r2SCAN+rVV10 shifted to the HSE06 gap gives K3NbTe4 (space group I-43m) a linear absorption coefficient (direct transitions, 589 nm) of 11 per μm and a limiting efficiency of a 0.5-micrometre-thick solar cell based on the direct absorption spectrum of 30.5 %. r2SCAN shifted to the HSE06 gap + SOC gives half-Heusler ScNiBi a linear absorption coefficient (direct transitions, 589 nm) of 44 per μm and a limiting efficiency of a 0.5-micrometre-thick solar cell based on the direct absorption spectrum of 0.9 %. r2SCAN shifted to the HSE06 gap gives Si (space group I-43m) a linear absorption coefficient (direct transitions, 589 nm) of 1.1 per μm and a limiting efficiency of a 0.5-micrometre-thick solar cell based on the direct absorption spectrum of 18.3 %. r2SCAN+rVV10 shifted to the HSE06 gap predicts that Fr2AgInBr6 (space group Fm-3m) has a linear absorption coefficient (direct transitions, 589 nm) of 0.78 per μm and a limiting efficiency of a 0.5-micrometre-thick solar cell based on the direct absorption spectrum of 15.2 %. r2SCAN+U shifted to the HSE06 gap gives KLaFeAmO6 (space group F-43m) a linear absorption coefficient (direct transitions, 589 nm) of 0.00 per μm and a limiting efficiency of a 0.5-micrometre-thick solar cell based on the direct absorption spectrum of 5.2 %. r2SCAN+rVV10 shifted to the HSE06 gap predicts that Zn4TeSe3 (space group P-43m) has a linear absorption coefficient (direct transitions, 589 nm) of 0.00 per μm and a limiting efficiency of a 0.5-micrometre-thick solar cell based on the direct absorption spectrum of 18.5 %. r2SCAN shifted to the HSE06 gap + SOC predicts that HgCd7Te8 (space group F-43m) has a linear absorption coefficient (direct transitions, 589 nm) of 6.8 per μm and a limiting efficiency of a 0.5-micrometre-thick solar cell based on the direct absorption spectrum of 28.9 %. r2SCAN+rVV10 shifted to the HSE06 gap gives Li3VSe4 (space group P-43m) a linear absorption coefficient (direct transitions, 589 nm) of 0.00 per μm and a limiting efficiency of a 0.5-micrometre-thick solar cell based on the direct absorption spectrum of 4.2 %. r2SCAN+U shifted to the HSE06 gap gives Sr4Fe3MoO12 (space group Im-3m) a linear absorption coefficient (direct transitions, 589 nm) of 19 per μm and a limiting efficiency of a 0.5-micrometre-thick solar cell based on the direct absorption spectrum of 33.1 %. r2SCAN shifted to the HSE06 gap predicts that Ba2MgSeO6 (space group Fm-3m) has a linear absorption coefficient (direct transitions, 589 nm) of 0.00 per μm and a limiting efficiency of a 0.5-micrometre-thick solar cell based on the direct absorption spectrum of 3.1 %. r2SCAN shifted to the HSE06 gap gives MoFeSn (space group F-43m) a linear absorption coefficient (direct transitions, 589 nm) of 89 per μm and a limiting efficiency of a 0.5-micrometre-thick solar cell based on the direct absorption spectrum of 10.7 %. r2SCAN shifted to the HSE06 gap gives LiCa2CuH6 (space group Fm-3m) a linear absorption coefficient (direct transitions, 589 nm) of 4.1 per μm and a limiting efficiency of a 0.5-micrometre-thick solar cell based on the direct absorption spectrum of 13.9 %. r2SCAN shifted to the HSE06 gap gives HoPdSb (space group F-43m) a linear absorption coefficient (direct transitions, 589 nm) of 30 per μm and a limiting efficiency of a 0.5-micrometre-thick solar cell based on the direct absorption spectrum of 5.5 %. r2SCAN shifted to the HSE06 gap predicts that Ba2SrIrO6 (space group Fm-3m) has a linear absorption coefficient (direct transitions, 589 nm) of 0.35 per μm and a limiting efficiency of a 0.5-micrometre-thick solar cell based on the direct absorption spectrum of 14.4 %. r2SCAN+rVV10 shifted to the HSE06 gap predicts that CoTh6Cl15 (space group Im-3m) has a linear absorption coefficient (direct transitions, 589 nm) of 12 per μm and a limiting efficiency of a 0.5-micrometre-thick solar cell based on the direct absorption spectrum of 32.9 %. r2SCAN shifted to the HSE06 gap gives Ru2TiGe (space group Fm-3m) a linear absorption coefficient (direct transitions, 589 nm) of 26 per μm and a limiting efficiency of a 0.5-micrometre-thick solar cell based on the direct absorption spectrum of 19.7 %.